{"formula": "rhombohedral Co4MgTi3", "sg": "No. 166", "case": "(11-20) facet", "xc": "r2SCAN", "electron work function [eV]": 4.30}
{"formula": "rhombohedral C2TiV", "sg": "No. 166", "xc": "r2SCAN with the coupling to phonons", "Sommerfeld constant γ from r2SCAN [mJ/(mol K²)]": 5.73}
{"formula": "rhombohedral ditin trioxide", "sg": "No. 148", "xc": "Meep, on r2SCAN with the gap of HSE06", "wire-grid polarizer extinction ratio at 365 nm [dB]": 0.4, "365 nm transmittance as a wire-grid polarizer [%]": 96}
{"formula": "monoclinic HfSSe2", "sg": "No. 11", "xc": "HSE06", "calculated band-gap energy [eV]": 1.30}
{"formula": "Ca7Mo4O19", "sg": "C2/m", "xc": "a calculation of effective masses (r2SCAN on HSE06's structure, without spin-orbit coupling)", "splitting between the top two valence bands at the VBM [eV]": 0.13}
{"formula": "tetragonal Tb3Tm", "sg": "No. 139", "xc": "anisotropic Eliashberg theory in r2SCAN", "Tc within anisotropic Migdal-Eliashberg theory at the r2SCAN level [K]": 3.5}
{"formula": "Ag2ReCl6", "sg": "R-3", "xc": "HSE06", "calculated band-gap energy [eV]": 2.53}
{"formula": "Mn3Al4", "sg": "Immm", "xc": "r2SCAN", "volume per atom [Å3/atom]": 14.4}
{"formula": "orthorhombic beryllium aluminium oxide", "sg": "No. 62", "xc": "r2SCAN", "largest principal value of the lattice thermal conductivity tensor at 300 K calculated with the r²SCAN functional [W/(m·K)]": 34.45}
{"formula": "sillenite Bi12O20P", "xc": "r2SCAN", "ρ_calc [g/cc]": 8.89, "formation energy with respect to competing phases [meV atom⁻¹]": 19, "E_coh per atom [eV per atom]": 4.07, "DOS at EF [per eV per atom]": 0.17}
{"formula": "MoGeSi", "sg": "I4mm", "case": "(110) surface", "xc": "r2SCAN", "surface energy γ [J m⁻²]": 2.07}
{"formula": "tetragonal Ba10Bi4O3", "sg": "No. 139", "xc": "r2SCAN, with independent particles", "extinction coefficient k of the film at 193 nm": 1.41, "refractive index n of the film at 193 nm": 1.06, "film thickness required to reach an optical density of 3 at 193 nm [nm]": 80}